Computed values

compound, system, method, remark, mean initial-state O 1s binding-energy shift (relative to the same atoms without the defect) [eV]
amorphous In-Zn mixed oxide with a molar In-to-Zn ratio of 1:5, "11 non-hydroxyl O atoms (those within 4 Å of the defect) at interstitial H (charge +1; as a hydroxyl; nearest metals Zn at 2.3 Å, Zn at 2.4 Å, Zn at 2.5 Å, Zn at 2.5 Å and Zn at 2.8 Å)", DFT (r2SCAN), "not checked against measurements; a learned potential made the glass; without the cell's charged background, about 0.2 eV higher per unit of positive charge", 0.09
amorphous In-Ga-Zn oxide (In:Ga:Zn = 3:1:1), "13 non-hydroxyl O atoms (those within 4 Å of the defect) at interstitial H (charge -1; as a hydroxyl; nearest metals Zn at 2.3 Å, In at 2.4 Å, In at 2.5 Å, In at 3.0 Å and In at 3.2 Å)", DFT (r2SCAN), "not checked against measurements; a learned potential made the glass; it may ionize in a larger cell; metals trap two of the electrons, and in HSE06 such forms are almost never as stable as charge +1; without the cell's charged background, about 0.2 eV higher per unit of positive charge", -0.09
a-In–Ga–Zn–O with cation ratio In:Ga:Zn = 5:1:3, "18 O atoms (those within 4 Å of the defect) at an O vacancy with one H 3.0 Å away (charge -1; as H on metal; the missing O was bonded to 1 Ga and 2 Zn; the metals nearest to the vacant site are Ga at 1.6 Å, Zn at 1.7 Å, Zn at 2.0 Å, Zn at 3.0 Å and Zn at 3.2 Å)", DFT (r2SCAN), "not checked against measurements; a learned potential made the glass; it may ionize in a larger cell; metals trap two of the electrons, and in HSE06 such forms are almost never as stable as charge +1; without the cell's charged background, about 0.2 eV higher per unit of positive charge", -0.15
amorphous In-Ga-Zn oxide (In:Ga:Zn = 2:3:1), "18 O atoms (those within 4 Å of the defect) at an O vacancy with one H 3.4 Å away (charge -1; as H on metal; the missing O was bonded to 2 In, 1 Ga and 1 Zn; the metals nearest to the vacant site are In at 1.5 Å, In at 1.8 Å, In at 2.6 Å, In at 2.8 Å and Ga at 3.4 Å)", DFT (r2SCAN), "not checked against measurements; a learned potential made the glass; metals trap two of the electrons, and in HSE06 such forms are almost never as stable as charge +1; without the cell's charged background, about 0.2 eV higher per unit of positive charge", 0.07
amorphous In-Zn mixed oxide with a molar In-to-Zn ratio of 2:1, "9 O atoms (those within 4 Å of the defect) at interstitial H (charge -1; as H on metal; nearest metals Zn at 1.7 Å, In at 2.1 Å, In at 3.0 Å, Zn at 3.3 Å and In at 3.9 Å)", DFT (r2SCAN), "not checked against measurements; a learned potential made the glass; usually not the lowest form at this charge; without the cell's charged background, about 0.2 eV higher per unit of positive charge", -0.13
amorphous Ga-Zn oxide (Ga:Zn = 5:1), "22 O atoms (those within 4 Å of the defect) at an O vacancy with one H 3.9 Å away (charge +1; as H on metal; the missing O was bonded to 3 Ga; the metals nearest to the vacant site are Ga at 1.8 Å, Ga at 2.1 Å, Ga at 2.4 Å, Ga at 2.9 Å and Ga at 3.2 Å)", DFT (r2SCAN), "not checked against measurements; a learned potential made the glass; without the cell's charged background, about 0.2 eV higher per unit of positive charge", 0.18
amorphous Ga-Zn mixed oxide with a molar Ga-to-Zn ratio of 2:1, "12 O atoms (those within 4 Å of the defect) at an O vacancy (charge +2; the missing O was bonded to 2 Ga and 1 Zn; nearest metals Ga at 2.3 Å, Zn at 2.3 Å, Ga at 2.4 Å, Ga at 3.1 Å and Ga at 3.4 Å)", DFT (r2SCAN), "not checked against measurements; a learned potential made the glass; without the cell's charged background, about 0.2 eV higher per unit of positive charge", 0.38
amorphous In-Ga mixed oxide with a molar In-to-Ga ratio of 1:2, "10 non-hydroxyl O atoms (those within 4 Å of the defect) at interstitial H (charge -1; as a hydroxyl; nearest metals Ga at 2.4 Å, Ga at 2.5 Å, Ga at 2.8 Å, In at 2.9 Å and In at 3.2 Å)", DFT (r2SCAN), "not checked against measurements; a learned potential made the glass; metals trap two of the electrons, and in HSE06 such forms are almost never as stable as charge +1; includes a lasting rearrangement of the glass; without the cell's charged background, about 0.2 eV higher per unit of positive charge", -0.13
amorphous In-Zn mixed oxide with a molar In-to-Zn ratio of 1:2, "14 O atoms (those within 4 Å of the defect) at an O vacancy holding one H (charge -1; as H on metal; the missing O was bonded to 2 In and 2 Zn; nearest metals Zn at 1.9 Å, In at 1.9 Å, Zn at 2.4 Å, In at 2.6 Å and Zn at 3.0 Å)", DFT (r2SCAN), "not checked against measurements; a learned potential made the glass; it may ionize in a larger cell; metals trap two of the electrons, and in HSE06 such forms are almost never as stable as charge +1; without the cell's charged background, about 0.2 eV higher per unit of positive charge", -0.05
a-In–Ga–Zn–O with cation ratio In:Ga:Zn = 5:1:6, "15 O atoms (those within 4 Å of the defect) at an O vacancy with one H 2.5 Å away (charge -1; as H on metal; the missing O was bonded to 3 In; the metals nearest to the vacant site are In at 1.9 Å, In at 2.2 Å, In at 2.4 Å, In at 2.5 Å and Ga at 3.6 Å)", DFT (r2SCAN), "not checked against measurements; a learned potential made the glass; it may ionize in a larger cell; metals trap two of the electrons, and in HSE06 such forms are almost never as stable as charge +1; includes a lasting rearrangement of the glass; without the cell's charged background, about 0.2 eV higher per unit of positive charge", 0.02
amorphous In-Zn mixed oxide with a molar In-to-Zn ratio of 5:1, "17 O atoms (those within 4 Å of the defect) at an O vacancy with one H 2.3 Å away (charge -1; as H on metal; the missing O was bonded to 1 In and 2 Zn; the metals nearest to the vacant site are Zn at 1.5 Å, Zn at 1.6 Å, In at 1.8 Å, In at 3.0 Å and In at 3.7 Å)", DFT (r2SCAN), "not checked against measurements; a learned potential made the glass; it may ionize in a larger cell; metals trap two of the electrons, and in HSE06 such forms are almost never as stable as charge +1; without the cell's charged background, about 0.2 eV higher per unit of positive charge", -0.12
amorphous Ga2O3, "13 O atoms (those within 4 Å of the defect) at an O vacancy (charge +2; the missing O was bonded to 3 Ga; nearest metals Ga at 1.9 Å, Ga at 2.4 Å, Ga at 2.7 Å, Ga at 3.0 Å and Ga at 3.2 Å)", DFT (r2SCAN), "not checked against measurements; a learned potential made the glass; without the cell's charged background, about 0.2 eV higher per unit of positive charge", 0.31
amorphous In-Zn mixed oxide with a molar In-to-Zn ratio of 1:3, "12 O atoms (those within 4 Å of the defect) at an O vacancy (charge +2; the missing O was bonded to 4 Zn; nearest metals Zn at 1.5 Å, Zn at 1.9 Å, Zn at 2.8 Å, Zn at 2.9 Å and Zn at 3.0 Å)", DFT (r2SCAN), "not checked against measurements; a learned potential made the glass; includes a lasting rearrangement of the glass; without the cell's charged background, about 0.2 eV higher per unit of positive charge", 0.25